Calculated properties

GdCuO$_2$ (P6$_3$/mmc, no. 194), at 3 GPa by DFT-PBEsol -> ΔV/V$_0$ -2.353 %
Ge4SSeTe2 (R3m), at 4.5 GPa by DFT-r2SCAN -> ΔV/V$_0$ -10.16 %
Sr2Cr3As2O2 (I-4m2), at 12 GPa by DFT-r2SCAN -> ΔV/V$_0$ -11.47 %
HfMoS3Te (P3m1), at 1 GPa by r2SCAN+D3(BJ) -> ΔV/V$_0$ -2.416 %
alpha-B$_6$O, at 6 GPa by DFT-r2SCAN -> ΔV/V$_0$ -2.431 %
ScAlN2 (I41/amd), at 4 GPa by DFT-PBEsol -> ΔV/V$_0$ -1.698 %
SnSiGe$_2$ (P3m1, no. 156), at 1.5 GPa by DFT-r2SCAN -> ΔV/V$_0$ -2.139 %
Sn2SiS2Se4 (P3m1), at 2 GPa by HSE06+D3 -> ΔV/V$_0$ -6.958 %